Q: What does ωB97X-D3(BJ) give for gaseous SeMe(OSiMe3) (name: methyl(trimethylsiloxo)selenium)?
A: The stockholder (Hirshfeld) charge on Se is 0.13 e, the q_Hirshfeld(CH₃) is 0.03 e and the Hirshfeld charge on the OSiMe3 ligand is -0.16 e.

Q: What does harmonic transition-state theory on r²SCAN+rVV10//rev-vdW-DF2 give for the fragmentation of adsorbed SiHCl3 into adsorbed SiCl3 and one hydrogen adatom on the Si-terminated (112) face of tetragonal WSi2 with silicon predeposited at an areal density of 14.5 atoms/nm² (surface cell area 1.24 nm²) (remark: the same calculation in rev-vdW-DF2 missed its lab check on clean surfaces' barriers; an adsorbed state may be short-lived; the search may have missed a lower arrangement of the layer)?
A: The log10(k_1/s⁻¹), forward step, T = 200 °C is 7.6, the log10(k_1/s⁻¹), forward step, T = 300 °C is 8.4 and the log10(k_1/s⁻¹), forward step, T = 400 °C is 8.9.

Q: What does DFT-r2SCAN give for Nb-for-Al substitution in the amorphous Al2O3 layer of an Ru(0001)-electrode stack (distance to the outermost electrode plane 2.1 Å, interface 1, neighbours: 3 O, 2 Ru, sheet density 10.5×10¹³ cm⁻²) (remark: one site in one model; not checked against measurements)?
A: The formation energy at the electrode's Fermi level (against bcc Nb and fcc Al) is 1.52 eV.

Q: What does DFT-HSE06 give for Ta incorporated on the Al sublattice (TaAl) in AlN (charge +1, spin 1/2, about Cs symmetry, nucleus: Al with 4 N at 1.87 to 1.89 Å, 3.22 Å from the atom with the most spin, mean of 2 alike) (remark: the isotropic part lacks core polarization)?
A: The principal ²⁷Al hyperfine coupling of smallest magnitude is 6.79 MHz, the ²⁷Al principal hyperfine constant A_ii (middle in magnitude) is 7.66 MHz and the ²⁷Al principal hyperfine constant A_ii (largest in magnitude) is 10.0 MHz.

Task: estimate the HSE06 on r²SCAN+rVV10 geometries result for polar orthorhombic (Pca21) Hf0.25Zr0.75O2 with Sc on 12.5% of the cation sites and compensating vacancies on 3.12% of the O sites (stress-free, one quasi-random Zr21Hf7Sc4O62 cell, uniform polarization reversal with the polar and spacer layers swapping roles) (remark: not checked against measurements).
Answer: polarization switching barrier 31.2 meV per formula unit

Task: estimate the r²SCAN ΔSCF on r²SCAN+rVV10 geometries result for an F atom (bonded to S, and to Ru of the surface; one of 2 alike) of intact adsorbed SF4 on Ru(0001) (clean surface) (surface coverage 0.99 nm⁻²) (remark: not checked against measurements; at best metastable, as a reacted form is lower).
Answer: ΔE_B(F 1s) + Φ(adsorbate-free surface), relative to gaseous SF4 F bonded to S at 1.66 Å -3.93 eV, initial-state part of the F 1s shift (relative to F bonded to S in gaseous SF4, F-S 1.66 Å, after adding the adsorbate-free surface's work function) -0.15 eV and final-state (screening) part of the F 1s shift (relative to F bonded to S in gaseous SF4, F-S 1.66 Å, after adding the adsorbate-free surface's work function) -3.78 eV

Task: estimate the ωB97M-V/SMD//B3LYP-D4 result for the third transition state in the aqueous cleavage of the Si-C bond of SiF3-CH2Cl (a cluster model of a low-k film, as made or after a plasma) by HF2⁻ (3 further explicit waters, etchant at 1 mol/L, associative path; at this point: Si-C breaks and 2 H transfers).
Answer: Wiberg bond order between the central Si and the leaving C 0.29, IAO charge on the central Si atom 2.00 e and IAO charge q(C) of the leaving atom -0.71 e

Task: estimate the HSE06-D3(BJ)//r²SCAN+rVV10 result for the reaction Ti* + CH3COOH(g) → Ti(CH3COO)* + H* (on O) at a top Ti atom (originally bonded to 5 O) on bare anatase TiO2(101) (1.55 nm² cell) (remark: not checked against measurements).
Answer: reaction energy for uptake of the ligand -1.34 eV

Q: What does rev-vdW-DF2 give for HCl adsorbed on Cl-precovered (11.4 nm⁻²) Al-terminated Al3Ti(110) (surface cell area 1.4 nm²) (remark: the surface itself rearranges; the layer rearranges into a lower form than its reference; an adsorbed state may be short-lived; the layer has a lower arrangement that the search missed; may include a further rebuilding of the surface)?
A: The Cl-H bond length of the adsorbed species is 1.30 Å.

Task: estimate the RPBE result for an osmium adatom on nickel (100).
Answer: ΔE for adatom–surface atom exchange -0.834 eV

Q: What does BEEF-vdW on rev-vdW-DF2 geometries give for an ordered monolayer of the phosphonic acid C6H6F9O3P (R-PO(OH)2 → RPO3H* + ½ H2, R = 1H,1H,2H,2H-perfluorohexyl) on bare Pt(111) (3.75 molecules per nm², 1 per cell) (remark: not checked against measurements)?
A: The energy change per molecule on reaction of the gas with the uncoated surface (negative if energy is released) is -0.81 eV and the φ (uncoated substrate) is 5.92 eV.

Q: What does r²SCAN+rVV10 give for a short-circuited Hf(0001)/ZrO2(001)/Hf(0001) capacitor with a polar Pca2_1 film (8 cation planes thick, hcp Hf strained to fit the film, abrupt single-domain model, polarization counted from cubic fluorite, at the interface that the polarization points away from) (remark: not checked against measurements)?
A: The areal number density of film O to electrode Hf contacts is 22.5 per nm², the min. contact length (film O to electrode Hf) is 2.13 Å, the mean interfacial bond length between film O and electrode Hf is 2.23 Å, the areal number density of film Zr to electrode Hf contacts is 26.3 per nm², the min. contact length (film Zr to electrode Hf) is 3.08 Å and the mean interfacial bond length between film Zr and electrode Hf is 3.54 Å.

Q: What does PBEsol ΔSCF on r²SCAN geometries give for a defect pair of Mg incorporated on the Zr sublattice and Y incorporated on the Zr sublattice (MgZr–YZr) in monoclinic ZrO2 (charge -1, atom: Y with 7 O at 2.18 to 2.86 Å, part of the defect) (remark: such values missed their lab check, which had only other elements)?
A: The Y 3d BE shift referenced to the yttrium-on-zirconium defect with charge -1 is 0.28 eV.

Task: estimate the r²SCAN molecular dynamics result for one impact of a neutral 15 eV Ar atom on GaN(0001) surface with Cl at three-quarter coverage with respect to the top Ga layer (normal impact, aimed 0.1 Å from the top Ga atom, perpendicular distances of the path 1.78 Å to Cl 1.8 Å above the top and 1.85 Å to Cl 1.8 Å above the top, slab temperature 0 K, depth zero at the host's highest atom, positive into the slab, negative above) (remark: one trajectory, not a mean).
Answer: kinetic energy (KE) of the substrate atoms at a simulation time of 386.5 fs 4.93 eV

Q: What does DFT-r2SCAN give for an O atom (bonded to 3 Zn; 2.81 Å from the defect) at an O vacancy with one H 3.9 Å away (charge -1; as H on metal; the missing O was bonded to 1 Ga and 3 Zn; the metals nearest to the vacant site are Zn at 1.5 Å, Zn at 1.6 Å, Zn at 1.8 Å, Zn at 2.0 Å and Zn at 3.3 Å) in amorphous Ga-Zn oxide (Ga:Zn = 1:2) (remark: such values missed their lab check; a learned potential made the glass; metals trap two of the electrons, and in HSE06 such forms are almost never as stable as charge +1)?
A: The ¹⁷O quadrupolar coupling constant C_Q is 4.29 MHz and the EFG tensor asymmetry is 0.62.

Task: estimate the r²SCAN+rVV10 result for aluminum cluster (n = 5) on a monolayer MoTe2 support (before reaction with the surface) (remark: this method missed its lab check).
Answer: heaped or upright form energy, taken relative to the flat-lying form -0.08 eV

Task: estimate the transition-state theory on r²SCAN+rVV10 result for one Ag atom adsorbed on the Cu(110) slab with an applied equibiaxial tensile strain of 3% (remark: not checked against measurements).
Answer: k_hop,2 per path, second-easiest direction (T = 25 °C) 7.3e-06 s⁻¹, k_hop,2 per path, second-easiest direction (T = 100 °C) 0.024 s⁻¹, k_hop,2 per path, second-easiest direction (T = 250 °C) 240 s⁻¹ and k_hop,2 per path, second-easiest direction (T = 400 °C) 41000 s⁻¹

Task: estimate the r²SCAN+rVV10//rev-vdW-DF2 result for the decomposition of chemisorbed or physisorbed NH3 to surface-bound NH2 and H on Si/Ti-terminated Ti5Si3(0001) (remark: not checked against measurements; run without spin, with rev-vdW-DF2's change with spin added; the program warned about an electronic state).
Answer: ΔE of reaction with adsorbates at infinite separation -1.74 eV

Q: What does PBEsol ΔSCF on r²SCAN+rVV10 geometries give for a B atom (bonded to 3 Cl, and to N of the surface) of intact adsorbed BCl3 on TiN(111) with NH adsorbed at 100% of the lattice positions that the next N atoms would occupy (surface coverage 1.08 nm⁻²) (remark: not checked against measurements; an idealized termination)?
A: The work-function-corrected B 1s binding energy shift vs. B with 3 bonded Cl neighbours in BCl3 vapour (Φ of the adsorbate-free surface added) is -4.93 eV.

Q: What does DFT-r2SCAN give for an H atom (neighbours Zn at 1.69 Å (which has 2 O), In at 1.84 Å (4 O); nearest O at 2.78 and 2.79 Å) at an O vacancy holding one H (charge 0; as H on metal; the missing O was bonded to 2 In and 1 Zn; nearest metals Zn at 1.8 Å, In at 2.2 Å, In at 2.3 Å, Zn at 2.9 Å and Ga at 3.5 Å) in amorphous In-Ga-Zn-O (In:Ga:Zn = 2:1:2) (remark: not checked against measurements; a learned potential made the glass; it may ionize in a larger cell; this form is never the stable one in HSE06)?
A: The Fermi contact term of the ¹H hyperfine interaction is 38.4 MHz, the ¹H HFCC (smallest-magnitude principal component) is 31.9 MHz, the intermediate-magnitude principal value of the ¹H hyperfine tensor is 32.3 MHz and the principal value of A(¹H) with the largest magnitude is 51.0 MHz.

Task: estimate the ωB97M-V/SMD//B3LYP-D4 with 12 explicit outer waters result for [MoO(NH2OH)(OH)3(H2O)] in aqueous solution (octahedral, doublet, ligand bound by 1 O on N, protonated at amine N; ligand, in any protonation state: hydroxylamine).
Answer: summed IAO partial charge of the outer waters -0.09 e

Q: What does RPBE give for ZrN (No. 225) (tensile loading in the [110] direction, uniaxial stress state) (remark: past the first instability in r2SCAN)?
A: The true stress in tension at 22.5% strain is 39.4 GPa, the true stress in tension at 25% strain is 39.8 GPa, the true stress in tension at 27.5% strain is 40.3 GPa, the true stress in tension at 30% strain is 40.5 GPa, the true stress in tension at 32.5% strain is 40.4 GPa and the true stress in tension at 35% strain is 40.3 GPa.

Task: estimate the DFT-r2SCAN result for Fe on Al's site in Al7BN8 (Cm) (an ordered alloy, on the 4b site with 4 N neighbours at a mean 1.90 Å).
Answer: number of unpaired electrons in the +3 charge state 2, number of unpaired electrons in the +1 charge state 4, number of unpaired electrons in the 0 charge state 5, number of unpaired electrons in the -1 charge state 4, number of unpaired electrons in the -2 charge state 3 and Fe site-projected magnetic moment inside the PAW augmentation sphere, defect charge +3 1.61 Bohr magnetons

Q: What does transition-state theory on RPBE with PBEsol's prefactor give for a gallium adatom on palladium (111) (remark: the same calculation in r2SCAN+rVV10 missed its lab check on barriers; the slab's magnetism may be an artefact)?
A: The adatom hop rate per path along the easy diffusion direction at 25 °C is 8.7e+09 s⁻¹, the adatom hop rate per path along the easy diffusion direction at 100 °C is 2.7e+10 s⁻¹ and the adatom hop rate per path along the easy diffusion direction at 250 °C is 9.8e+10 s⁻¹.

Q: What does transition-state theory on PBEsol with r²SCAN+rVV10's prefactor give for an isolated Cu adatom at the A-type step (square microfacet) of Re(0001) (remark: the same calculation in r2SCAN+rVV10 missed its lab check on barriers; the prefactor is assumed, and may be tenfold off)?
A: The exchange rate per path for step descent at 25 °C is 0.0087 s⁻¹, the exchange rate per path for step descent at 100 °C is 6.9 s⁻¹, the exchange rate per path for step descent at 250 °C is 14000 s⁻¹ and the exchange rate per path for step descent at 400 °C is 940000 s⁻¹.

Q: What does r²SCAN+rVV10 give for the etch step (*Ge)GeH(OH)2 + HF(g) + H2O(g) → *GeH + GeHF(OH)2(g) + H2O(g) (HF breaking the last Ge-Ge back bond, with H2O as the proton's relay) on Ge(111), with one H on each top Ge atom (1.25 nm² cell) (remark: its k-points omit Γ, so the gap may be too wide)?
A: The HOMO level of the slab before the etch step (E_vac = 0) is -4.74 eV, the E_LUMO (slab, before reaction, vs. vacuum) is -3.25 eV, the vacuum-aligned highest occupied level of the product slab, free of gaseous products is -4.69 eV and the E_LUMO − E_vac of the slab (after the step, any gaseous product desorbed) is -3.21 eV.

Q: What does r²SCAN molecular dynamics give for one impact of a neutral 25 eV Ar atom on non-crystalline SiO2 having 1.4 free OH groups per nm² of surface (incident along the normal, aimed at a point 0.1 Å from the highest Si atom, on a line that passes 1.28 Å from O at the top and 1.96 Å from H 0.1 Å above the top, slab at 0 K) (remark: the total energy wasn't well conserved; one trajectory, not a mean; a learned potential made the glass)?
A: The total kinetic energy of the atoms remaining at the end of the 513 fs trajectory is 5.12 eV, the ΔE_pot at end of run (513 fs) is 4.37 eV and the cumulative energy removed by heat-bath damping at the end of the run (t = 513 fs) is 13.50 eV.

Q: What does PBE0-D3(BJ)/SMD//B3LYP-D4 with no outer waters give for the aqueous-phase ligand substitution [Ba(H2O)9]²⁺ + C4H4O6²⁻ → [Ba(C4H4O6)(H2O)6] + 3 H2O (ligand, in any protonation state: L-tartrate) (remark: the same calculation in ωB97M-V/SMD missed its lab check; the method's mean absolute error on like measurements is 10.0 log units)?
A: The base-10 logarithm of the binding constant K at 25 °C is 4.9.

Task: estimate the DFT-PBEsol result for C incorporated on the N sublattice (CN) in beta-Si3N4 (No. 176) (Wyckoff 2c N site on the threefold axis, charge state +1, C displaced off the site).
Answer: interatomic distance between C and the closest of the nitrogen atoms neighboring it or its unrelaxed position 1.66 Å, C–N stretching force constant for the nearest N among the neighbors of C and of its initial site 2.9 eV/Å², distance r(C–Si) to the 3 nearest Si atoms adjacent to C or to its site before relaxation 1.91 Å and C–Si stretching force constant for the 3 nearest Si atoms among the neighbors of C and of its initial site 10.2 eV/Å²

Task: estimate the DFT-r2SCAN result for interfacial Zr in the Rh(111)/N-TiN(111) coincidence interface (N-terminated TiN) (lowest-energy site, one solute atom per 1.00 nm², 16:13 surface unit cell match, twist angle 13.9°, TiN strain -0.4% and -0.4%) (remark: an idealized interface, with no sites tried inside the TiN).
Answer: smallest Zr-N spacing around the Zr solute 2.17 Å, smallest Zr-Rh spacing around the Zr solute 2.64 Å, Bader charge of the Zr solute 1.93 e and zirconium solute atomic volume from Voronoi analysis 12.9 Å3

Q: What does rev-vdW-DF2 give for Al(N(CH3)2)2(hfac) adsorbed on Al/Cu-terminated η2-CuAl(001) (axes b < c < a) (hfac: hexafluoroacetylacetonate) (remark: this method missed its lab check)?
A: The ΔE_ads (negative for stable adsorption) is -3.78 eV and the ΔE_f relative to Al(s), CH4(g), NH3(g), H2O(g), HF(g) and H2(g) is 7.43 eV.

Task: estimate the rev-vdW-DF2 result for the CC(CF3)O adsorbate on Ir(100).
Answer: net Bader charge of the adsorbate -0.79 e, work function shift on adsorption at 1 adsorbate per 1.19 nm² 0.31 eV and highest harmonic vibrational frequency of the adsorbate 1248 cm⁻¹